| compound | space group | theory | result |
|---|---|---|---|
| TaPtAl | P63/mmc | r²SCAN | density 14.15 g/cm³; E_compound − E_competing phases 110 meV atom⁻¹; E_coh 6.44 eV atom⁻¹; density of states at the Fermi energy 0.60 per eV per atom |
| orthorhombic LiGe2N3 | Cmc21 | r²SCAN | density 4.86 g/cm³; E_coh 4.40 eV atom⁻¹ |
| orthorhombic W2AlLiN4 | Pnnm | r²SCAN | density 10.49 g/cm³; E_compound − E_competing phases -59 meV atom⁻¹; E_coh 6.07 eV atom⁻¹ |
| GeSi4H2Cl | C2/m | r2SCAN+rVV10 | density 2.38 g/cm³; E_compound − E_competing phases 58 meV atom⁻¹; E_coh 3.85 eV atom⁻¹ |
| tetragonal ScKTe2 | I41/amd | r²SCAN | density 4.35 g/cm³; E_coh 3.64 eV atom⁻¹ |
| Ti4Ir2C3 | P-3m1 | r²SCAN | density 9.55 g/cm³; E_coh 6.93 eV atom⁻¹; density of states at the Fermi energy 0.277 per eV per atom |
| monoclinic Ca3SiO | C2/c | r2SCAN+rVV10 | density 1.98 g/cm³; E_compound − E_competing phases 151 meV atom⁻¹; E_coh 4.38 eV atom⁻¹ |
| Mg2CdTe3 | Cc | r2SCAN+rVV10 | density 4.46 g/cm³; E_compound − E_competing phases 2 meV atom⁻¹; E_coh 2.94 eV atom⁻¹ |
| tetragonal K16O9 | I4/mmm | r²SCAN | density 2.38 g/cm³; E_coh 2.70 eV atom⁻¹ |
| La3Fe2Sb6 | P2/c | r²SCAN | density 6.92 g/cm³; E_coh 4.11 eV atom⁻¹; density of states at the Fermi energy 0.284 per eV per atom |
| rhombohedral ZnCo8V12Si3 | R-3m | r²SCAN | density 6.96 g/cm³; E_compound − E_competing phases 125 meV atom⁻¹; E_coh 4.76 eV atom⁻¹; density of states at the Fermi energy 0.70 per eV per atom |
| Zn2SeS | I-42d | r²SCAN | density 4.76 g/cm³; E_compound − E_competing phases 6 meV atom⁻¹; E_coh 3.02 eV atom⁻¹ |
| Sc3Sb2Se | Immm | r²SCAN | density 5.32 g/cm³; E_compound − E_competing phases 20 meV atom⁻¹; E_coh 4.63 eV atom⁻¹; density of states at the Fermi energy 0.37 per eV per atom |
| trigonal GaZrSc2 | P-3m1 | r²SCAN | density 4.95 g/cm³; E_compound − E_competing phases 39 meV atom⁻¹; E_coh 4.52 eV atom⁻¹; density of states at the Fermi energy 0.81 per eV per atom |
| tetragonal Ga2BaSi4Te12 | I422 | GGA-PBEsol | density 4.90 g/cm³; E_compound − E_competing phases 35 meV atom⁻¹; density of states at the Fermi energy 0.02 per eV per atom |
| orthorhombic Ce2Sr2O5 | Cmcm | r²SCAN | density 5.82 g/cm³; E_compound − E_competing phases 36 meV atom⁻¹; E_coh 6.18 eV atom⁻¹ |
| MgZnMnO4 | P4122 | r2SCAN+U | density 4.87 g/cm³; E_compound − E_competing phases -35 meV atom⁻¹ |
| PrClF2 | P21/m | r2SCAN+rVV10 | density 4.99 g/cm³; E_compound − E_competing phases 13 meV atom⁻¹ |
| trigonal Zr18GaZn16N36 | P3m1 | r²SCAN | density 6.13 g/cm³; E_compound − E_competing phases 47 meV atom⁻¹; E_coh 5.35 eV atom⁻¹; density of states at the Fermi energy 0.14 per eV per atom |
| orthorhombic PbNiGe | Cmcm | r²SCAN | density 9.52 g/cm³; E_compound − E_competing phases 72 meV atom⁻¹; E_coh 3.88 eV atom⁻¹; density of states at the Fermi energy 0.48 per eV per atom |
| tetragonal Pt4Ni3Mn | I4/mmm | r²SCAN | density 15.55 g/cm³; E_compound − E_competing phases 16 meV atom⁻¹; E_coh 5.27 eV atom⁻¹; density of states at the Fermi energy 0.82 per eV per atom |
| orthorhombic Au6CuCa3Ge4 | Imm2 | r²SCAN | density 10.08 g/cm³; E_compound − E_competing phases 22 meV atom⁻¹; E_coh 3.81 eV atom⁻¹; density of states at the Fermi energy 0.32 per eV per atom |
| trigonal In3Pt2 | P3m1 | r²SCAN | density 12.08 g/cm³; E_compound − E_competing phases 42 meV atom⁻¹; E_coh 4.28 eV atom⁻¹; density of states at the Fermi energy 0.30 per eV per atom |
| hexagonal Ga2AuCuO4 | P-6m2 | r²SCAN | density 8.40 g/cm³; E_compound − E_competing phases 77 meV atom⁻¹; E_coh 4.46 eV atom⁻¹ |